Simulation summary

Crystal; System; Functional; Remark; Result
a-InGaO (In:Ga = 1:1); O atom (bonded to 2 In and 1 Ga at 1.82 to 2.12 Å), quenched structure 7, no defects; r²SCAN; "such values missed their lab check; a learned potential made the glass"; "¹⁷O quadrupolar coupling constant C_Q 4.79 MHz; electric-field-gradient (EFG) asymmetry η 0.26"
a-GaZnO (Ga:Zn = 2:1); O atom (bonded to 2 Ga and 1 Zn at 1.88 to 2.03 Å), quenched structure 3, no defects; r²SCAN; "such values missed their lab check; a learned potential made the glass"; "¹⁷O quadrupolar coupling constant C_Q 5.65 MHz; electric-field-gradient (EFG) asymmetry η 0.09"
amorphous indium gallium zinc oxide with an atomic ratio of In:Ga:Zn = 1:4:1; "O atom (bonded to 1 In and 2 Ga; 3.23 Å from the defect) at interstitial H (charge -1; as a hydroxyl; nearest metals In at 2.4 Å, Ga at 2.5 Å, Ga at 2.7 Å, In at 2.8 Å and In at 2.8 Å)"; LAK on r2SCAN geometries; "such values missed their lab check; a learned potential made the glass; metals trap two of the electrons, and in HSE06 such forms are almost never as stable as charge +1; includes a lasting rearrangement of the glass"; ¹⁷O quadrupolar coupling constant C_Q 6.25 MHz
a-GaZnO (Ga:Zn = 1:5); "O atom (bonded to 4 Zn; 1.92 Å from the defect) at interstitial H (charge +1; as a hydroxyl; nearest metals Zn at 2.3 Å, Zn at 2.3 Å, Zn at 2.5 Å, Zn at 2.6 Å and Zn at 2.6 Å)"; r²SCAN; "such values missed their lab check; a learned potential made the glass"; "¹⁷O quadrupolar coupling constant C_Q -2.25 MHz; electric-field-gradient (EFG) asymmetry η 0.61"
a-InZnO (In:Zn = 5:1); "O atom (bonded to 4 In; 2.80 Å from the defect) at an O vacancy holding one H (charge +1; as H on metal; the missing O was bonded to 2 In and 1 Zn; nearest metals Zn at 1.9 Å, In at 2.2 Å, In at 2.5 Å, Zn at 3.2 Å and In at 3.2 Å)"; LAK on r2SCAN geometries; "such values missed their lab check; a learned potential made the glass"; ¹⁷O quadrupolar coupling constant C_Q 2.19 MHz
amorphous In-Zn oxide (In:Zn = 1:3); "O atom (bonded to 1 In and 3 Zn; 3.23 Å from the defect) at an O vacancy (charge 0; the missing O was bonded to 2 In and 1 Zn; nearest metals In at 2.0 Å, In at 2.1 Å, Zn at 2.6 Å, Zn at 2.8 Å and Zn at 3.4 Å)"; r²SCAN; "such values missed their lab check; a learned potential made the glass; it may ionize in a larger cell"; "¹⁷O quadrupolar coupling constant C_Q 1.97 MHz; electric-field-gradient (EFG) asymmetry η 0.43"
amorphous In-Zn oxide (In:Zn = 2:1); "O atom (bonded to 2 In and 2 Zn; to 2 In and 1 Zn without the defect; 1.58 Å from the defect) at an O vacancy (charge +2; the missing O was bonded to 2 In and 1 Zn; nearest metals Zn at 1.5 Å, In at 2.1 Å, Zn at 2.7 Å, In at 2.9 Å and Zn at 3.1 Å)"; LAK on r2SCAN geometries; "such values missed their lab check; a learned potential made the glass; the sign means little, as η is near 1"; ¹⁷O quadrupolar coupling constant C_Q -3.71 MHz
a-InGaO (In:Ga = 1:5); "O atom (bonded to 3 Ga; 3.16 Å from the defect) at an O vacancy (charge 0; the missing O was bonded to 1 In and 2 Ga; nearest metals Ga at 1.4 Å, In at 2.0 Å, Ga at 2.7 Å, Ga at 2.9 Å and Ga at 3.3 Å)"; r²SCAN; "such values missed their lab check; a learned potential made the glass"; "¹⁷O quadrupolar coupling constant C_Q 4.07 MHz; electric-field-gradient (EFG) asymmetry η 0.18"
a-GaZnO (Ga:Zn = 1:1); "O atom (bonded to 1 Ga and 3 Zn; 3.13 Å from the defect) at an O vacancy holding one H (charge -1; as H on metal; the missing O was bonded to 2 Ga and 1 Zn; nearest metals Ga at 1.2 Å, Ga at 1.8 Å, Zn at 2.1 Å, Ga at 3.4 Å and Ga at 3.7 Å)"; r²SCAN; "such values missed their lab check; a learned potential made the glass; metals trap two of the electrons"; "¹⁷O quadrupolar coupling constant C_Q 2.34 MHz; electric-field-gradient (EFG) asymmetry η 0.16"
amorphous Ga2O3; "O atom (bonded to 3 Ga; 3.29 Å from the defect) at an O vacancy holding one H (charge -1; as H on metal; the missing O was bonded to 3 Ga; nearest metals Ga at 1.4 Å, Ga at 1.7 Å, Ga at 2.1 Å, Ga at 3.1 Å and Ga at 3.5 Å)"; HSE06 on r2SCAN geometries; "such values missed their lab check; a learned potential made the glass; metals trap two of the electrons"; ¹⁷O quadrupolar coupling constant C_Q 5.36 MHz
a-InZnO (In:Zn = 1:2); O atom (bonded to 2 In and 2 Zn at 1.96 to 2.23 Å), quenched structure 4, no defects; r²SCAN; "such values missed their lab check; a learned potential made the glass"; "¹⁷O quadrupolar coupling constant C_Q -2.38 MHz; electric-field-gradient (EFG) asymmetry η 0.81"
amorphous indium gallium zinc oxide with an atomic ratio of In:Ga:Zn = 2:3:1; "O atom (bonded to 4 In; 3.87 Å from the defect) at an O vacancy (charge +2; the missing O was bonded to 2 In, 1 Ga and 1 Zn; nearest metals In at 2.0 Å, Zn at 2.0 Å, In at 2.4 Å, Ga at 2.6 Å and Ga at 3.6 Å)"; r²SCAN; "such values missed their lab check; a learned potential made the glass; the sign means little, as η is near 1"; "¹⁷O quadrupolar coupling constant C_Q -1.82 MHz; electric-field-gradient (EFG) asymmetry η 0.95"
amorphous indium gallium zinc oxide with an atomic ratio of In:Ga:Zn = 2:1:2; "O atom (bonded to 2 In and 1 Zn; 3.73 Å from the defect) at interstitial H (charge -1; as a hydroxyl; nearest metals In at 2.6 Å, Zn at 2.6 Å, Zn at 2.6 Å, In at 2.7 Å and In at 2.8 Å)"; LAK on r2SCAN geometries; "such values missed their lab check; a learned potential made the glass; it may ionize in a larger cell; metals trap two of the electrons, and in HSE06 such forms are almost never as stable as charge +1"; ¹⁷O quadrupolar coupling constant C_Q 2.78 MHz
amorphous In-Ga-Zn oxide (In:Ga:Zn = 1:2:1); "O atom (bonded to 2 In and 2 Zn; 3.41 Å from the defect) at an O vacancy (charge 0; the missing O was bonded to 2 Ga and 1 Zn; nearest metals Zn at 1.6 Å, Ga at 1.7 Å, Ga at 2.3 Å, Ga at 2.8 Å and Zn at 3.7 Å)"; r²SCAN; "such values missed their lab check; a learned potential made the glass"; "¹⁷O quadrupolar coupling constant C_Q 2.89 MHz; electric-field-gradient (EFG) asymmetry η 0.28"
amorphous indium gallium zinc oxide with an atomic ratio of In:Ga:Zn = 1:1:4; "O atom (bonded to 1 In and 2 Ga; to 1 In, 1 Ga and 1 Zn without the defect; 3.71 Å from the defect) at interstitial H (charge -1; as a hydroxyl; nearest metals Ga at 2.4 Å, Ga at 2.6 Å, Ga at 2.6 Å, Zn at 2.7 Å and Zn at 2.8 Å)"; HSE06 on r2SCAN geometries; "such values missed their lab check; a learned potential made the glass; it may ionize in a larger cell; metals trap two of the electrons, and in HSE06 such forms are almost never as stable as charge +1; includes a lasting rearrangement of the glass"; ¹⁷O quadrupolar coupling constant C_Q -3.86 MHz
a-InZnO (In:Zn = 1:5); "O atom (bonded to 4 Zn; 2.27 Å from the defect) at interstitial H (charge +1; as a hydroxyl; nearest metals Zn at 2.4 Å, Zn at 2.4 Å, Zn at 2.6 Å, Zn at 2.6 Å and In at 2.7 Å)"; HSE06 on r2SCAN geometries; "such values missed their lab check; a learned potential made the glass"; ¹⁷O quadrupolar coupling constant C_Q 2.30 MHz
a-GaZnO (Ga:Zn = 5:1); O atom (bonded to 2 Ga and 1 Zn at 1.83 to 2.06 Å), quenched structure 6, no defects; r²SCAN; "such values missed their lab check; a learned potential made the glass"; "¹⁷O quadrupolar coupling constant C_Q -3.81 MHz; electric-field-gradient (EFG) asymmetry η 0.17"
amorphous indium gallium zinc oxide with an atomic ratio of In:Ga:Zn = 3:2:1; "O atom (bonded to 3 In and 1 Ga; 2.65 Å from the defect) at an O vacancy holding two H (charge +2; as one H on metal and a hydroxyl; the missing O was bonded to 3 In and 1 Ga; nearest metals In at 2.1 Å, In at 2.2 Å, Ga at 2.4 Å, In at 2.4 Å and Ga at 3.7 Å)"; HSE06 on r2SCAN geometries; "such values missed their lab check; a learned potential made the glass; the sign means little, as η is near 1"; ¹⁷O quadrupolar coupling constant C_Q -1.86 MHz
amorphous indium gallium zinc oxide with an atomic ratio of In:Ga:Zn = 3:1:1; "O atom (bonded to 4 In; 3.94 Å from the defect) at interstitial H (charge -1; as H on metal; nearest metals Zn at 1.6 Å, In at 1.9 Å, In at 2.3 Å, Zn at 3.0 Å and Zn at 3.5 Å)"; LAK on r2SCAN geometries; "such values missed their lab check; a learned potential made the glass; usually not the lowest form at this charge"; ¹⁷O quadrupolar coupling constant C_Q -1.31 MHz
amorphous indium gallium zinc oxide with an atomic ratio of In:Ga:Zn = 4:1:1; O atom (bonded to 2 In and 1 Ga at 1.85 to 2.17 Å), quenched structure 7, no defects; HSE06 on r2SCAN geometries; "such values missed their lab check; a learned potential made the glass"; ¹⁷O quadrupolar coupling constant C_Q 5.48 MHz
amorphous In-Ga-Zn oxide (In:Ga:Zn = 2:1:1); "O atom (neighbours Ga at 1.88 Å (which has 4 O), Ga at 2.01 Å (4 O), Zn at 2.07 Å (4 O), In at 2.24 Å (5 O); 2.52 Å from the defect) at an O vacancy (charge +2; the missing O was bonded to 2 Ga and 1 Zn; nearest metals Ga at 1.8 Å, Zn at 1.9 Å, Ga at 2.7 Å, Ga at 2.7 Å and Ga at 3.4 Å)"; r²SCAN; "such values missed their lab check; a learned potential made the glass"; "¹⁷O quadrupolar coupling constant C_Q 3.30 MHz; electric-field-gradient (EFG) asymmetry η 0.59"
amorphous In-Ga oxide (In:Ga = 2:1); "O atom (bonded to 1 In and 2 Ga; 3.28 Å from the defect) at interstitial H (charge -1; as H on metal; nearest metals In at 1.9 Å, In at 2.3 Å, Ga at 3.0 Å, Ga at 3.1 Å and In at 3.2 Å)"; HSE06 on r2SCAN geometries; "such values missed their lab check; a learned potential made the glass; usually not the lowest form at this charge"; ¹⁷O quadrupolar coupling constant C_Q 6.11 MHz
amorphous In-Ga-Zn oxide (In:Ga:Zn = 5:1:6); "O atom (bonded to 1 In and 3 Zn; 3.59 Å from the defect) at interstitial H (charge +1; as a hydroxyl; nearest metals In at 2.4 Å, Zn at 2.5 Å, In at 2.6 Å, In at 2.7 Å and In at 3.0 Å)"; HSE06 on r2SCAN geometries; "such values missed their lab check; a learned potential made the glass"; ¹⁷O quadrupolar coupling constant C_Q -2.71 MHz
amorphous indium gallium zinc oxide with an atomic ratio of In:Ga:Zn = 2:1:3; "O atom (bonded to 2 In, 1 Ga and 1 Zn; 2.22 Å from the defect) at interstitial H (charge +1; as a hydroxyl; nearest metals Zn at 2.4 Å, In at 2.5 Å, Zn at 2.7 Å, In at 2.7 Å and Ga at 3.0 Å)"; r²SCAN; "such values missed their lab check; a learned potential made the glass; includes a lasting rearrangement of the glass"; "¹⁷O quadrupolar coupling constant C_Q -3.60 MHz; electric-field-gradient (EFG) asymmetry η 0.71"
a-InGaO (In:Ga = 1:2); "O atom (bonded to 3 Ga; to 1 In and 3 Ga without the defect; 2.53 Å from the defect) at an O vacancy (charge 0; the missing O was bonded to 3 Ga; nearest metals Ga at 1.6 Å, Ga at 1.7 Å, Ga at 2.3 Å, Ga at 2.9 Å and Ga at 3.1 Å)"; HSE06 on r2SCAN geometries; "such values missed their lab check; a learned potential made the glass"; ¹⁷O quadrupolar coupling constant C_Q 4.77 MHz